Si(110), with one H on each top Si atom, gain peak (mostly the Si-H stretch of SiH bonded to three Si) in the infrared difference spectrum (after less before, reacting groups only, field normal to the surface, 20 cm-1 line width) of the step Si-H* + MoO2Cl2 → Si-MoO2Cl* + HCl, 1.3 nm² cell
functional: r2SCAN+rVV10
remark: the product may have lower forms
harmonic frequency: 2179 cm⁻¹

(101)-oriented alpha-cristobalite SiO2 with 4.9 Q3 Si-OH surface sites per nm², gain peak (mostly the rock of CH3 bonded to N; the lower in wavenumber of 2 such) in the infrared difference spectrum (after less before, reacting groups only, field normal to the surface, 20 cm-1 line width) of the step O-H* + SiMe2(NMe2)2 → O-SiMe(NMe2)2* + CH4, 1.6 nm² per periodic cell
functional: r2SCAN+rVV10
remark: such values missed their lab check in r2SCAN+rVV10; the product may have lower forms
harmonic frequency: 1173 cm⁻¹

β-Si3N4(0001) surface terminated with 6.0 NH2 and 6.0 NH per nm², band of the wag of NH2 bonded to Hf and Si (mixed with the twist of NH2 bonded to Hf and Si; the higher in wavenumber of 2 such; one mode per cell) at the reacting site after the step N-HfCl3* + NH3 → N-HfCl2(NH2)* + HCl (earlier: HfCl4 binds at N-H and loses Cl as HCl), 1.5 nm² per periodic cell
functional: r2SCAN+rVV10
remark: such values missed their lab check in r2SCAN+rVV10; the product may have lower forms
harmonic frequency: 1017 cm⁻¹

GaN(0001) covered by 3/4 ML NH2 + 1/4 ML NH3 at Ga atop sites, band of the scissor of NH2 bonded to Ga (mixed with the antisymmetric deformation of NH3 bonded to Ga; the highest in wavenumber of 4 such; one mode per cell), 1.0 nm² per periodic cell
functional: rev-vdW-DF2
remark: the slab has an unscreened polarization field
harmonic frequency: 1642 cm⁻¹